We ran LDA on Cl6 Cs1 Ge1 K1 (F-43m) (remark: doubtful: it includes the strain energy of another functional's geometry) and found that its energy relative to the composition-weighted average of K2GeCl6 and Cs2GeCl6 in their I4/m forms is 8.113 meV/atom.